First-principles data

Q: What does DFT (PBEsol) give for Ti3IrRh2 (P4/mmm)?
A: The compression modulus is 223 GPa.